crystal & case & method & remark & result \\
\hline
amorphous Ga-Zn mixed oxide with a molar Ga-to-Zn ratio of 2:1 & O atom (bonded to 1 Ga and 2 Zn; 2.82 Å from the defect) (the higher in shift of 2 such) at an O vacancy holding two H (charge 0; as two H on metals; the missing O was bonded to 2 Ga and 1 Zn; nearest metals Ga at 2.0 Å, Zn at 2.0 Å, Ga at 2.3 Å, Ga at 3.2 Å and Ga at 3.2 Å) & DFT (r2SCAN) & not checked against measurements; a learned potential made the glass; with the core hole its sign may differ & initial-state contribution to the O 1s binding energy shift from the average over O atoms in the defect-free film -0.10 eV; O 1s binding energy shift in the initial-state approximation, relative to the same atom without the defect 0.07 eV \\
amorphous In-Ga-Zn oxide (In:Ga:Zn = 1:2:1) & O atom (bonded to 1 Ga and 3 Zn; 2.47 Å from the defect) at interstitial H (charge -1; as H on metal; nearest metals Zn at 1.7 Å, Ga at 1.9 Å, Zn at 2.4 Å, Ga at 2.5 Å and In at 3.4 Å) & DFT (r2SCAN) & not checked against measurements; a learned potential made the glass; usually not the lowest form at this charge; without the cell's charged background, about 0.2 eV higher per unit of positive charge; with the core hole its sign may differ & initial-state contribution to the O 1s binding energy shift from the average over O atoms in the defect-free film -0.04 eV; O 1s binding energy shift in the initial-state approximation, relative to the same atom without the defect -0.36 eV \\
a-InGaZnO₄ (cooling rate 3 K/ps) & O atom (bonded to 2 Ga and 2 Zn; 3.67 Å from the defect) at interstitial H (charge +1; as a hydroxyl; nearest metals Ga at 2.4 Å, Zn at 2.5 Å, In at 2.9 Å, Zn at 3.0 Å and Ga at 3.3 Å) & DFT (r2SCAN) & not checked against measurements; a learned potential made the glass; without the cell's charged background, about 0.2 eV higher per unit of positive charge; with the core hole its sign may differ & initial-state contribution to the O 1s binding energy shift from the average over O atoms in the defect-free film 0.12 eV; O 1s binding energy shift in the initial-state approximation, relative to the same atom without the defect 0.09 eV \\
amorphous In-Ga-Zn oxide (In:Ga:Zn = 1:3:6) & O atom (neighbours Zn at 1.88 Å (which has 3 O), Ga at 1.94 Å (4 O), Zn at 2.04 Å (4 O), Zn at 2.22 Å (4 O); 2.75 Å from the defect) at an O vacancy (charge +2; the missing O was bonded to 4 Zn; nearest metals Zn at 2.1 Å, Zn at 2.6 Å, Zn at 2.8 Å, Zn at 2.9 Å and Ga at 3.5 Å) & DFT (r2SCAN) & not checked against measurements; a learned potential made the glass; without the cell's charged background, about 0.2 eV higher per unit of positive charge; with the core hole its sign may differ & initial-state contribution to the O 1s binding energy shift from the average over O atoms in the defect-free film 1.09 eV; O 1s binding energy shift in the initial-state approximation, relative to the same atom without the defect 1.19 eV \\
amorphous multicomponent oxide with In, Ga and Zn cations in a mole ratio of 1:4:1 & O atom (bonded to 3 Ga; 3.14 Å from the defect) at an O vacancy (charge +2; the missing O was bonded to 2 Ga and 1 Zn; nearest metals Zn at 2.0 Å, Ga at 2.3 Å, Ga at 2.6 Å, In at 3.0 Å and Ga at 3.7 Å) & DFT (r2SCAN) & not checked against measurements; a learned potential made the glass; includes a lasting rearrangement of the glass; without the cell's charged background, about 0.2 eV higher per unit of positive charge; with the core hole its sign may differ & initial-state contribution to the O 1s binding energy shift from the average over O atoms in the defect-free film 0.74 eV; O 1s binding energy shift in the initial-state approximation, relative to the same atom without the defect 0.13 eV \\
amorphous In-Ga oxide (In:Ga = 1:1) & O atom (neighbours Ga at 2.00 Å (which has 5 O), In at 2.09 Å (5 O), In at 2.13 Å (6 O)), defect-free, quenched sample 7 & DFT (r2SCAN) & not checked against measurements; a learned potential made the glass & initial-state contribution to the O 1s binding energy shift from the average over O atoms in the defect-free film -0.32 eV \\
amorphous Ga-Zn oxide (Ga:Zn = 1:2) & O atom (of a hydroxyl; neighbours Ga at 1.91 Å (which has 4 O), Zn at 2.06 Å (4 O), Zn at 2.15 Å (4 O); H at 0.980 Å; 0.98 Å from the defect) at interstitial H (charge -1; as a hydroxyl; nearest metals Ga at 2.4 Å, Zn at 2.4 Å, Zn at 2.5 Å, Zn at 2.6 Å and Zn at 2.7 Å) & DFT (r2SCAN) & not checked against measurements; a learned potential made the glass; metals trap two of the electrons, and in HSE06 such forms are almost never as stable as charge +1; without the cell's charged background, about 0.2 eV higher per unit of positive charge; with the core hole its sign may differ & initial-state contribution to the O 1s binding energy shift from the average over O atoms in the defect-free film 1.38 eV; O 1s binding energy shift in the initial-state approximation, relative to the same atom without the defect 1.99 eV \\
amorphous multicomponent oxide with In, Ga and Zn cations in a mole ratio of 10:1:1 & O atom (of a hydroxyl; neighbours In at 2.14 Å (which has 5 O), In at 2.20 Å (6 O); H at 0.977 Å; 0.98 Å from the defect) at interstitial H (charge +1; as a hydroxyl; nearest metals In at 2.6 Å, Ga at 2.7 Å, In at 2.7 Å, In at 3.3 Å and In at 3.4 Å) & DFT (r2SCAN) & not checked against measurements; a learned potential made the glass; includes a lasting rearrangement of the glass; without the cell's charged background, about 0.2 eV higher per unit of positive charge; with the core hole its sign may differ & initial-state contribution to the O 1s binding energy shift from the average over O atoms in the defect-free film 0.71 eV; O 1s binding energy shift in the initial-state approximation, relative to the same atom without the defect 0.66 eV \\
amorphous In-Ga mixed oxide with a molar In-to-Ga ratio of 1:2 & O atom (bonded to 2 In and 1 Ga; to 2 In and 2 Ga without the defect; 3.14 Å from the defect) at interstitial H (charge -1; as H on metal; nearest metals Ga at 1.6 Å, In at 1.9 Å, Ga at 2.9 Å, Ga at 3.3 Å and In at 3.6 Å) & DFT (r2SCAN) & not checked against measurements; a learned potential made the glass; usually not the lowest form at this charge; without the cell's charged background, about 0.2 eV higher per unit of positive charge; with the core hole its sign may differ & initial-state contribution to the O 1s binding energy shift from the average over O atoms in the defect-free film -0.41 eV; O 1s binding energy shift in the initial-state approximation, relative to the same atom without the defect -0.06 eV \\
In₂O₃ with an amorphous structure & O atom (bonded to 4 In; 3.38 Å from the defect) at interstitial H (charge -1; as a hydroxyl; nearest metals In at 2.5 Å, In at 2.6 Å, In at 2.8 Å, In at 2.8 Å and In at 3.0 Å) & DFT (r2SCAN) & not checked against measurements; a learned potential made the glass; it may ionize in a larger cell; metals trap two of the electrons, and in HSE06 such forms are almost never as stable as charge +1; includes a lasting rearrangement of the glass; without the cell's charged background, about 0.2 eV higher per unit of positive charge; with the core hole its sign may differ & initial-state contribution to the O 1s binding energy shift from the average over O atoms in the defect-free film 0.08 eV; O 1s binding energy shift in the initial-state approximation, relative to the same atom without the defect 0.04 eV \\
amorphous Ga-Zn mixed oxide with a molar Ga-to-Zn ratio of 1:1 & O atom (bonded to 4 Zn; 3.12 Å from the defect) at interstitial H (charge +1; as a hydroxyl; nearest metals Zn at 2.3 Å, Zn at 2.3 Å, Ga at 2.4 Å, Zn at 2.5 Å and Ga at 3.0 Å) & DFT (r2SCAN) & not checked against measurements; a learned potential made the glass; without the cell's charged background, about 0.2 eV higher per unit of positive charge; with the core hole its sign may differ & initial-state contribution to the O 1s binding energy shift from the average over O atoms in the defect-free film 0.34 eV; O 1s binding energy shift in the initial-state approximation, relative to the same atom without the defect 0.20 eV \\
amorphous multicomponent oxide with In, Ga and Zn cations in a mole ratio of 2:1:3 & O atom (bonded to 1 In, 1 Ga and 2 Zn; 2.76 Å from the defect) at an O vacancy (charge 0; the missing O was bonded to 2 In and 1 Zn; nearest metals Zn at 1.3 Å, In at 2.1 Å, In at 2.2 Å, Ga at 2.9 Å and Ga at 3.0 Å) & DFT (r2SCAN) & not checked against measurements; a learned potential made the glass; with the core hole its sign may differ & initial-state contribution to the O 1s binding energy shift from the average over O atoms in the defect-free film 0.47 eV; O 1s binding energy shift in the initial-state approximation, relative to the same atom without the defect 0.10 eV \\